DFT results

compound  symmetry  system  functional  result
Fe$_3$Pt$_4$Cu  P4/mmm, tetragonal  -  DFT (PBEsol)  v$_t$ (polycrystal) 2.534 km s⁻¹; Debye temperature from elastic constants 355.5 K
monoclinic CdSiO$_3$  -  under uniaxial strain of +1% in the [010] direction  PET-OMat-S+D3(BJ) (machine-learned potential)  strain energy E$_s$ 0.618 meV atom⁻¹; tension-positive uniaxial stress 1.537 GPa
Ti$_3$Cr$_2$  I4/mmm, tetragonal  -  DFT (PBEsol)  mean atomic volume 14.1 A^3/atom
CaAs  P$\bar{6}$2m, hexagonal  -  HSE06 hybrid DFT  theoretical minimum direct band gap 1.589 eV